ωB97M-V//ωB97X-D3(BJ) run on the gas-phase dissociation Ir(MeCp)(CO) → Ir(CO) + MeCp (remark: not checked against measurements; a ground state's spin is unsure) finished: bond strength (BDE, 0 K) = 3.16 eV
B2GP-PLYP-D3(BJ)//ωB97X-D3(BJ) run on the gas-phase dissociation WF2Cl → WF2 + Cl (remark: not checked against measurements; a ground state's spin is unsure) finished: bond strength (BDE, 0 K) = 3.93 eV
CCSD(T)//ωB97X-D3(BJ) run on NCO → CO + N (gas phase), parent molecule: the neutral radical of the isocyanato ligand (remark: not checked against measurements) finished: bond strength (BDE, 0 K) = 2.24 eV
ωB97M-V//ωB97X-D3(BJ) run on ZnCl2(OH2) → ZnCl(OH2) + Cl (gas phase) (remark: not checked against measurements) finished: bond strength (BDE, 0 K) = 4.58 eV
r²SCAN-D4//ωB97X-D3(BJ) run on Ir(O)H2 → IrH2 + O (gas phase) (remark: not checked against measurements) finished: bond strength (BDE, 0 K) = 4.95 eV
ωB97M-V//ωB97X-D3(BJ) run on gas-phase dissociation Ga(vinyl)2 → Ga(vinyl) + C2H3 (remark: not checked against measurements) finished: bond strength (BDE, 0 K) = 1.70 eV
B2GP-PLYP-D3(BJ)//ωB97X-D3(BJ) run on the gas-phase dissociation GaCl3(thf) → GaCl2(thf) + Cl, thf: tetrahydrofuran (remark: not checked against measurements) finished: bond strength (BDE, 0 K) = 4.51 eV
ωB97M-V//ωB97X-D3(BJ) run on the gas-phase dissociation AlMe2(NH2) → AlMe(NH2) + CH3 (remark: not checked against measurements) finished: bond strength (BDE, 0 K) = 3.70 eV
PBE0-D3(BJ)//ωB97X-D3(BJ) run on gas-phase dissociation GaMe → Ga + CH3 (remark: not checked against measurements) finished: bond strength (BDE, 0 K) = 2.61 eV
r²SCAN-D4//ωB97X-D3(BJ) run on VOF3 → VF3 + O (gas phase) (remark: not checked against measurements) finished: bond strength (BDE, 0 K) = 6.29 eV
r²SCAN-D4//ωB97X-D3(BJ) run on SnF2Br2 → SnF2Br + Br (gas phase) (remark: not checked against measurements) finished: bond strength (BDE, 0 K) = 2.98 eV
CCSD(T)//ωB97X-D3(BJ) run on dissociation of gaseous GeCl2(C2H4) into GeCl2 and C2H4 (remark: not checked against measurements) finished: bond strength (BDE, 0 K) = 0.22 eV
CCSD(T)//ωB97X-D3(BJ) run on gas-phase dissociation InH2(OSiMe3) → InH2 + OSiMe3 (remark: not checked against measurements) finished: bond strength (BDE, 0 K) = 4.27 eV
r²SCAN-D4//ωB97X-D3(BJ) run on the gas-phase dissociation NbF4 → NbF3 + F (remark: not checked against measurements; a ground state's spin is unsure) finished: bond strength (BDE, 0 K) = 5.83 eV
CCSD(T)//ωB97X-D3(BJ) run on HfOCl → HfCl + O (gas phase) (remark: not checked against measurements) finished: bond strength (BDE, 0 K) = 7.45 eV
PBE0-D3(BJ)//ωB97X-D3(BJ) run on gas-phase dissociation SiCl(NHMe) → SiCl + NHMe (remark: not checked against measurements) finished: bond strength (BDE, 0 K) = 4.15 eV